DFT results

the reaction CH3OH* + Br* → CH3O* + HBr* on Mo(321) by optB88-vdW//rev-vdW-DF2 (remark: the same calculation in rev-vdW-DF2 missed its lab check) -> E_a relative to separately adsorbed reactants 1.16 eV
reaction RuHCl(CO)3* + H* → RuCl(CO)3* + H2* on the Ru(0001) surface by optB88-vdW//rev-vdW-DF2 (remark: the same calculation in rev-vdW-DF2 missed its lab check; a ligand is bound by another atom than usual; only an estimate, as no saddle converged) -> E_a relative to separately adsorbed reactants 0.89 eV